We ran DFT (PBEsol) on GaB2NAs2 in P3m1 (at 3 GPa) (remark: doubtful: the gap is so narrow that the bands may be crossed or inverted) and found that its calculated smallest direct gap is 0.033 eV.